PBEsol ΔSCF on r2SCAN+rVV10 geometries predicts that a Mo atom (in F6Mo; bonded to 6 F, and to O of the surface) of reacted MoF6 (split into F5MoO (with O from the slab, on Ga) and F (on Ga)) on hydroxylated β-Ga2O3(010), with 5.8 terminal OH and 5.8 bridging OH per nm² (coverage 0.73 per nm²) (remark: its lab check passed, but had no case like this; its calibration, in a metal, may not carry over; other products may be lower; less sure, as electrons probably drifted into a level that the hole pulls down; functionals disagree widely; less sure for a transition metal in a compound) has a Mo 3d5/2 core-level binding energy (CLBE, from the surface's pre-adsorption vacuum level, aligned to one measured peak) of 238.71 eV.

r2SCAN ΔSCF on r2SCAN+rVV10 geometries gives a surface Mo atom (bonded to 10 Mo, and to O of the adsorbate; 0.2 Å above the adsorbate-free surface's top heavy atom; one of 3 alike) beside intact adsorbed Hf(OEt)4 on adsorbate-free Mo (110) facet (coverage 0.65 per nm²) (remark: its lab check passed, but had no case like this) a BE(Mo 3d5/2) relative to the Fermi edge with single-line experimental calibration of 227.96 eV, a Mo 3d5/2 relative binding energy (substrate line set to zero) of 0.07 eV, a Mo 3d5/2 initial-state shift vs. the substrate line of 0.23 eV and a Mo 3d5/2 core-level shift from the substrate line (final-state part only) of -0.16 eV.